| Crystal | Symmetry | System | Theory | Result |
|---|---|---|---|---|
| Cu2Y2Te | P-6m2, #187 | - | HSEsol | density of states within about 0.2 eV of the Fermi level 0.451 states/eV per atom |
| Ti2Au3 | Cmcm | - | r²SCAN | density of states within about 0.2 eV of the Fermi level 0.495 states/eV per atom; spin polarisation near the Fermi level 21.82 %; largest spin moment on one atom 0.833 μB |
| Zn4Au4Ge | I4/mmm, #139 | in the unit cell of Au4Ag4Ge | r²SCAN | density of states within about 0.2 eV of the Fermi level 0.284 states/eV per atom; elastic constant C11 33.30 GPa; elastic constant C12 119.8 GPa; elastic constant C13 67.72 GPa; elastic constant C33 88.91 GPa; elastic constant C44 -7.50 GPa |
| WVCN | P3m1, #156 | - | PBEsol | density of states within about 0.2 eV of the Fermi level 0.549 states/eV per atom |
| Co6Cu2FeNi | Amm2 | on the lattice of Co6Pd2FeNi | r²SCAN | density of states within about 0.2 eV of the Fermi level 0.766 states/eV per atom; spin polarisation near the Fermi level -61.01 %; largest spin moment on one atom 3.074 μB |
| CuTa | Pm-3m, #221 | - | PBEsol | density of states within about 0.2 eV of the Fermi level 0.484 states/eV per atom; mean Fermi velocity 3.535 10⁵ m/s; shear modulus (Hill average) 39.19 GPa; Young's modulus (Hill average) 110.5 GPa; elastic constant C11 224.7 GPa; elastic constant C12 195.8 GPa |
| NiTaTiGe5 | P4/mmm, #123 | - | PBEsol | density of states within about 0.2 eV of the Fermi level 0.566 states/eV per atom |
| GaAu3Sr | P4/nmm, #129 | - | r2SCAN+rVV10+SOC | density of states within about 0.2 eV of the Fermi level 0.296 states/eV per atom |
| Al2Hf5C3 | R-3m, #166 | - | LAK | density of states within about 0.2 eV of the Fermi level 0.217 states/eV per atom |
| IrNi5 | P-62m | at 16 GPa | v2-sregTM | density of states within about 0.2 eV of the Fermi level 1.366 states/eV per atom; spin polarisation near the Fermi level -54.43 %; largest spin moment on one atom 0.714 μB |
| PtMn3 | Pm-3n, #223 | - | r²SCAN | density of states within about 0.2 eV of the Fermi level 0.656 states/eV per atom; spin polarisation near the Fermi level -53.36 %; shear modulus (Hill average) 48.73 GPa; Young's modulus (Hill average) 128.2 GPa; elastic constant C11 222.2 GPa; elastic constant C12 62.94 GPa |
| FeCrV2 | Fm-3m, #225 | +1.5% shear deformation between [110] and [001] | r2SCAN+rVV10 | density of states within about 0.2 eV of the Fermi level 0.337 states/eV per atom; mean Fermi velocity 3.410 10⁵ m/s |